Cd2Co in Fddd, #70; vdW-DF2; net spin moment 0.3 μB per atom